trigonal Ge7 Si1 Sn4 (P3m1, No. 156) was studied in LDA, where its E_f equals 0.09 eV per atom.

hexagonal Ba1 Pt1 Sn1 (P-6m2, No. 187) was studied in PET-MAD-S 1.6 (machine-learned potential), where its E_f equals -0.89 eV per atom.

Within PBE, orthorhombic Cu1 I2 Li1 (Pmn21, No. 31) (remark: doubtful: it includes the strain energy of another functional's geometry) is found to have an E_f of -0.77 eV per atom.

BiSbSe3 (Immm) was studied in r²SCAN, where its E_f equals -0.06 eV per atom.